DFT results

At the rev-vdW-DF2 level, a neutral Pd interstitial in PtPdSn4 (P4/mmm) (24-atom cell, from the pure elements) (remark: doubtful: it includes the strain energy of another functional's geometry) shows a formation energy of 0.9 eV. At the HSE03 level, A15 AlMo₃ (Pm3̄n, no. 223) shows a density of states within about 0.4 eV of the Fermi level of 0.383 states/eV per atom. According to PBEsol, the (001) intermetallic CrPd₃Au surface (C2/c, no. 15) (slab thickness = 6.8 Å) (remark: not the ground state) has a density of states within about 0.2 eV of the Fermi level of 1.211 states/eV per atom, a spin polarisation near the Fermi level of 58.78 % and a largest spin moment on one atom of 3.429 μB. At the MACE-MPA-0+D3(BJ) (machine-learned potential) level, the (001) surface of InGaAl2O6 (C2/c) (10.4 Å film) shows a surface energy of 1.2 J/m². At the HSE06 level, a neutral phosphorus monovacancy (site 2 of 4) in Cu₄BiP₁₀ (copper bismuth phosphide) (R3m, no. 160) (30-atom supercell, referenced to the pure elements) (remark: doubtful: it includes the strain energy of another functional's geometry) shows a formation energy of 2.2 eV. At the r2SCAN+D3(BJ) level, Nb2Sn4S6Se5Cl (Cm) (close pair) shows an interaction energy of the pair (negative for attraction) of -0.235 eV. At the HSE06 level, a neutral oxygen monovacancy (site 4 of 4) in Hf₂TaNbO₈ (hafnium tantalum niobium oxide) (Cmm2, no. 35) (24-atom supercell, referenced to the pure elements) (remark: doubtful: it includes the strain energy of another functional's geometry) shows a formation energy of 4.9 eV. According to LDA, an antimony-for-phosphorus substitution in In₄NPAs₂ (Pm, no. 6) (substitution level 1/4) (remark: doubtful: it includes the strain energy of another functional's geometry) has a substitution energy of 0.8 eV. According to mBEEF, intermetallic MgMoIr₂ (P4/mmm, no. 123) has a density of states within about 0.4 eV of the Fermi level of 0.553 states/eV per atom. At the optB86b-vdW level, a strontium-for-calcium substitution in CaYS₂ (calcium yttrium sulfide) (P6₃/mmc, no. 194) (substitution level 1/8) shows a density of states within about 0.4 eV of the Fermi level of 0.354 states/eV per atom. According to HSE06, the (110) intermetallic WMo₂Cr surface (P4/mmm, no. 123) (slab thickness = 6.5 Å) has a work function of 4.8 eV. At the HSE06 level, a neutral hafnium monovacancy in Ba₂HfTe₄ (barium hafnium telluride) (P2₁/m, no. 11) (28-site supercell) shows a computed widest gap near the Fermi level of 1.030 eV, a computed gap between filled and empty levels of 0.000 eV, a net spin moment of the cell of 2 μB and a largest spin moment on one atom of 0.536 μB.